With PBEsol, we obtain for the band of the O-H stretch of OH bonded to two Zn (one mode per cell) at the reacting site before the step O-H* + SiH3(NiPr2) → O-SiH3* + HNiPr2 on amorphous InGaZnO4 with a surface OH density of 6.9 nm⁻² (1.2 nm² surface cell) (remark: such values missed their lab check in r2SCAN+rVV10; one small patch, and a learned potential made the glass) a harmonic frequency ω of 3642 cm-1. Calculations on a nearest-neighbor N(As)–Be(Ga) pair in cubic GaAs (charge -1, atom: N with 1 Be at 1.77 Å and 3 Ga at 2.06 to 2.07 Å, part of the defect) with HSE06 ΔSCF on r2SCAN geometries (remark: such values missed their lab check; one k-point can split like atoms by about 0.3 eV) yield a N 1s core-level binding energy shift relative to substitutional N on the As site in charge state 0 of -0.38 eV. With DD-PBE0 on HSE06 geometries, we obtain for Mg on B's site next to Si on B's site in h-BN (P63/mmc) (at the measured lattice, charge +1, spin 1/2, about C1 symmetry, nucleus: B with 3 N at 1.44 to 1.45 Å, 1.44 Å from the atom with the most spin) an a_iso(¹¹B) of -16.1 MHz, a dipolar hyperfine coupling T of ¹¹B (A∥ = a_iso + 2T) of 5.13 MHz, a boron-11 quadrupole coupling constant (QCC) of 3.67 MHz and an integrated spin magnetization in the atom's Voronoi volume of 0.006 electrons. Calculations on (Zn, Ta) co-doped anatase TiO2 (4 Zn_Ti + 8 Ta_Ti in 12 f.u.) (lowest-energy config. found, stress σ = 0) with HSE06 on r2SCAN+rVV10 geometries (remark: the same calculation in r2SCAN+rVV10 missed its lab check; these methods wrongly put other TiO2 phases below rutile) yield an E_rel (rutile reference) of 29.4 meV per formula unit. Calculations on an In atom (bonded to 5 O; to 6 O without the defect; 2.60 Å from the defect) at an O vacancy holding one H (charge -1; as H on metal; the missing O was bonded to 2 In and 1 Ga; nearest metals Ga at 1.5 Å, In at 2.0 Å, In at 2.6 Å, In at 3.2 Å and Ga at 3.2 Å) in amorphous oxide of In and Ga in the atomic ratio 2:1 with HSE06 on r2SCAN geometries (remark: such values missed their lab check, which had only other elements; a learned potential made the glass; it may ionize in a larger cell; metals trap two of the electrons, and in HSE06 such forms are almost never as stable as charge +1; the sign means little, as η is near 1) yield a ¹¹⁵In NQCC (C_Q) of -188 MHz. With r2SCAN+rVV10, we obtain for a neutral Al atom on Ge's site in (110) face of germanium capped with chlorine atoms (1.36 nm² supercell) (remark: includes a rearrangement of the surface; includes the strain of a crowded layer) a mean Al–host bond length in the top atomic layer, without that site's Cl of 2.50 Å. With r2SCAN, we obtain for the recoil ejection of Ge from the surface of (2×1)-reconstructed germanium (100) surface with one hydrogen atom bonded to each dimer atom (kick along the outward normal to Ge, 4 Ge-Ge bonds to the surface, 2.72 Å below the highest atom, 1.28 nm² cell at 0 K) a ⟨d(Ge-Ge)⟩ to the surface before the kick of 2.46 Å. With r2SCAN, we obtain for a Zn atom (bonded to 4 O; 2.08 Å from the defect) at an O vacancy with one H 3.8 Å away (charge -1; as H on metal; the missing O was bonded to 2 Ga and 1 Zn; the metals nearest to the vacant site are Zn at 1.7 Å, Ga at 1.8 Å, Zn at 2.1 Å, Zn at 2.4 Å and Zn at 2.8 Å) in amorphous oxide of Ga and Zn in the atomic ratio 1:2 (remark: not checked against measurements; a learned potential made the glass; metals trap two of the electrons, and in HSE06 such forms are almost never as stable as charge +1; without the cell's charged background, about 0.2 eV higher per unit of positive charge; with the core hole its sign may differ) an initial-state ΔBE(Zn 1s) vs. the Zn mean in the defect-free film of -0.01 eV and an initial-state Zn 1s core-level shift (CLS) from the same atom's binding energy in the pristine structure of 0.05 eV. With G0W0@ωB97X-D3(BJ)//ωB97X-D3(BJ), we obtain for gaseous AlH3(AsH3) (name: (arsine)trihydridoaluminium) a binding energy of the occupied level numbered 1 from the HOMO, degenerate sets counted once of 10.6 eV. Calculations on Ru(CO)5* on O-precovered Ru(0001), 5.0 O nm⁻² (supercell area of 1.59 nm²) with r2SCAN+rVV10//rev-vdW-DF2 (remark: the same calculation in rev-vdW-DF2 missed its lab check on clean surfaces; a ligand is bound by another atom than usual; an adsorbed state may be short-lived; it may split as it lands) yield a change in E_ads with respect to the pristine surface (positive = less strongly bound) of 0.94 eV. With r2SCAN, we obtain for N segregant at the coincidence interface between Rh(111) and β-Si3N4(0001) (area per solute 1.56 nm², supercell with 25:3 surface cells, rotation angle 30°, in-plane strains in Si3N4 of 2% and 2%) (remark: not checked against measurements; an idealized interface, with no sites tried inside the Si3N4; the host has moments that may be an artifact; the fracture surfaces are metastable; includes a transfer of charge that parted faces wouldn't have) a free-surface segregation energy from an interstitial site in bulk Rh (negative if bound), solute on the Si3N4 fracture surface of -0.57 eV. Calculations on aqueous-phase scission of the silicon–oxygen bond in Si(OSiH3)(OH)2-OSiH3 (a molecular model for SiO2) by H3PO4 (extra explicit waters: 4, etchant: 1 M, mechanism: associative) with PBE0-D3(BJ)/SMD//B3LYP-D4 (remark: this method missed its lab check) yield an overall free-energy barrier ΔG‡ (25 °C, largest climb from the reactants or any earlier minimum) of 67.8 kJ/mol and a log10 of the Eyring rate constant per bond (s⁻¹) at 25 °C and 1 M etchant of 0.9.